DFT results

We ran r2SCAN+rVV10 on 2D PbSnSe₂ (SnS prototype), top Sn+Se, bottom Pb+Se (second-lowest form kept from a search in a 2×2 cell, on the polar form's lattice, space group Cmm2) (remark: not checked against measurements; only roughly relaxed, and may have returned to the polar or another known form) and found that its energy relative to the polar form is 9.00 meV per 4-atom cell, its magnitude of the electrostatic potential step across it is 0.64 V and its thickness between its outer atomic planes is 2.83 Å.